Q: What does PBEsol+U give for triclinic MnSb2F12 (space group P-1)?
A: The largest ωLO among the polar modes is 693 cm-1.